DFT results

With DFT-r2SCAN, we obtain for V6CuTeSe (space group P-6) a cell volume per atom of 14.6 Å3/atom.